DFT results

rhombohedral BaTiO3 [R3m], La substituting for Ti (LaTi) by DFT-HSE06 → nearest-neighbour La–O distance, charge state 0 2.27 Å, La displacement from the ideal lattice site, charge state 0 0.11 Å, nearest-neighbour La–O distance, charge state -1 2.25 Å, La displacement from the ideal lattice site, charge state -1 0.12 Å
polar orthorhombic ZrO2, La substituting for Zr (LaZr) by DD-RSH-CAM → nearest-neighbour La–O distance, charge state +1 2.31 Å, La displacement from the ideal lattice site, charge state +1 0.21 Å, nearest-neighbour La–O distance, charge state -1 2.23 Å, La displacement from the ideal lattice site, charge state -1 0.13 Å
HfZrO4 [Cmmm], La on Hf's site by DD-RSH-CAM → nearest-neighbour La–O distance, charge state +1 2.23 Å, La displacement from the ideal lattice site, charge state +1 0.57 Å, nearest-neighbour La–O distance, charge state 0 2.25 Å, La displacement from the ideal lattice site, charge state 0 0.35 Å, nearest-neighbour La–O distance, charge state -1 2.29 Å, La displacement from the ideal lattice site, charge state -1 0.11 Å
cubic perovskite SrTiO3, La substituting for Ti (LaTi) by DFT-HSE06 → nearest-neighbour La–O distance, charge state +1 2.22 Å, La displacement from the ideal lattice site, charge state +1 0.42 Å, nearest-neighbour La–O distance, charge state -1 2.22 Å, La displacement from the ideal lattice site, charge state -1 0.02 Å
WO3 [P21/c], La on W's site by DD-RSH-CAM (remark: this charge state isn't settled) → nearest-neighbour La–O distance, charge state -3 2.20 Å, La displacement from the ideal lattice site, charge state -3 0.18 Å
wurtzite ZnO, La substituting for Zn (LaZn) by DD-RSH-CAM → nearest-neighbour La–O distance, charge state +1 2.22 Å, La displacement from the ideal lattice site, charge state +1 0.02 Å
rhombohedral YOF [R-3m], La substituting for Y (LaY) by DFT-r2SCAN (remark: this charge state isn't settled) → nearest-neighbour La–O distance, charge state +3 2.31 Å, La displacement from the ideal lattice site, charge state +3 0.44 Å, nearest-neighbour La–O distance, charge state +1 2.32 Å, La displacement from the ideal lattice site, charge state +1 0.04 Å, nearest-neighbour La–O distance, charge state -1 2.36 Å, La displacement from the ideal lattice site, charge state -1 0.07 Å
bixbyite In2O3 [Ia-3], La substituting for In (LaIn), Wyckoff position 24d, coordinated by 6 O at an average distance of 2.19 Å by DFT-HSE06 → nearest-neighbour La–O distance, charge state +2 2.31 Å, La displacement from the ideal lattice site, charge state +2 0.18 Å, nearest-neighbour La–O distance, charge state 0 2.28 Å, La displacement from the ideal lattice site, charge state 0 0.05 Å